Simulation summary

compound, space group, case, method, remark, result
Y6In2O, Fm-3m, -, r2SCAN+rVV10, -, computed energy band gap 0.00 eV
thiospinel MgCr2S4, -, -, r2SCAN meta-GGA, -, total magnetic moment per atom 0.86 μB per atom
MgNi2O3(O2), No. 63, -, "Meep, on r2SCAN", -, dense-line contrast of the mask 99.7 %; mask ΔBF between two pitches 10.2 nm
BiScS3, R3c, -, HSE06 hybrid DFT, -, computed energy band gap 2.45 eV
intermetallic Ba3PdIn2, No. 15, -, "Meep, on r2SCAN", -, extinction ratio of the wire grid at 248 nm 14.6 dB; optical transmission through the wire-grid polarizer (WGP) at 248 nm 39 %
silver magnesium aluminum telluride AgMg2AlTe4, No. 121, -, a fit to the RPA's screening (on r2SCAN's bands), -, inverse screening length 1.12 Å⁻¹
MgCr2V2S8, Imm2, -, r2SCAN meta-GGA, -, ρ 3.31 g/cm^3; ΔE vs. competing phases 60 meV atom⁻¹; crystal binding energy relative to isolated atoms 4.29 eV atom⁻¹
scandium zirconium nitride Sc2ZrN3, No. 71, -, r2SCAN meta-GGA, -, enthalpy of formation -2.15 eV atom⁻¹
Bi2TiO5, Cmc21, (310) surface, r2SCAN meta-GGA, -, valence band maximum below the vacuum level 7.01 eV
Cu2HgSiS4, No. 121, -, HSE06 hybrid DFT, -, total magnetic moment per atom 0.00 μB per atom
intermetallic WAl4, No. 8, -, r2SCAN meta-GGA, -, width of the photon-energy range with indefinite permittivity 0.00 eV; C* (CIE L*C*h) 1; L* 77.2; a* (redness/greenness) 0.00; color coordinate b* -1; minimum plasma frequency over polarization directions 1.34 eV
Zr4AsTe5, P3m1, -, r2SCAN+rVV10, -, compression modulus 40 GPa
Zn2GaO2N, Cmc21, (010) surface, r2SCAN meta-GGA, -, γ_surf 1.29 J/m²
bismuth nickel telluride BiNiTe, No. 31, -, r2SCAN+rVV10, -, computed energy band gap 0.00 eV
intermetallic BaPdSn, No. 62, -, r2SCAN meta-GGA, -, enthalpy of formation -0.74 eV atom⁻¹
Zr2Se, P63/mmc, -, "r2SCAN, with independent particles", -, film extinction coefficient at 365 nm 2.01; film RI at 365 nm 3.00
PbNi2V2O8, I41cd, -, r2SCAN+U, -, modulus of rigidity (G) 53 GPa; Young modulus 134 GPa
Li2BaMg2Ge2, R-3m, -, r2SCAN+rVV10, -, computed energy band gap 0.00 eV
Sr3Fe3TaSi2O14, P321, -, r2SCAN+U, without LO-TO splitting, highest Γ-point phonon frequency 987 cm-1
intermetallic MnFe3Al4, No. 123, -, DFT (PBEsol), -, ρ 5.83 g/cm^3; ΔE vs. competing phases 20 meV atom⁻¹; electronic DOS g(E_F) 0.91 per eV per atom
intermetallic Pd4Au5(110) surface, No. 139, -, r2SCAN meta-GGA, -, E_vac − E_F 5.24 eV
RbLaSe4, P4/nbm, (110) surface, r2SCAN meta-GGA, -, γ_surf 0.42 J/m²
intermetallic Th3In(221) surface, No. 221, -, r2SCAN+rVV10, -, γ_surf 1.45 J/m²
MoFeSi, Pnma, -, r2SCAN meta-GGA, -, ρ 7.63 g/cm^3; ΔE vs. competing phases 31 meV atom⁻¹; crystal binding energy relative to isolated atoms 5.29 eV atom⁻¹; electronic DOS g(E_F) 0.52 per eV per atom
magnesium mercury zinc sulfide MgHg2ZnS4, No. 82, -, r2SCAN+rVV10, -, ρ 5.58 g/cm^3; ΔE vs. competing phases 43 meV atom⁻¹; crystal binding energy relative to isolated atoms 2.91 eV atom⁻¹
potassium europium molybdenum oxide KEuMo2O8, No. 2, -, r2SCAN meta-GGA, -, percentage of the positive CTE contribution offset by negative-Grüneisen modes at room temperature (r2SCAN) 0.00 %; r2SCAN full-QHA average linear CTE at room temperature 19.9 ×10⁻⁶ K⁻¹; isentropic pressure derivative of temperature (∂T/∂p)_S at room temperature (r2SCAN meta-GGA) 7.15 K/GPa
AgIn3As2Se2(001) surface, No. 115, -, r2SCAN+rVV10, -, valence band maximum below the vacuum level 5.84 eV
orthorhombic CaHfO3, Pnma, start: HSE06, G0W0@HSE06 with spin-orbit coupling, -, computed energy band gap 7.23 eV
scandium bismuth selenide Sc2BiSe, No. 187, -, r2SCAN meta-GGA, -, compression modulus 71 GPa
intermetallic Pd2SnBi, No. 59, -, r2SCAN+rVV10, -, enthalpy of formation -0.41 eV atom⁻¹
YTeBr, No. 59, -, HSE06 hybrid DFT, -, computed direct gap E_g^dir 2.13 eV
GaGe2Bi, No. 122, -, Boltzmann equation in r2SCAN+rVV10, -, wave-like tunneling fraction of the lattice thermal conductivity at room temperature from the Boltzmann transport equation with r2SCAN 0.63 %; r2SCAN Boltzmann-equation mean phonon linewidth relative to frequency at room temperature 0.72 %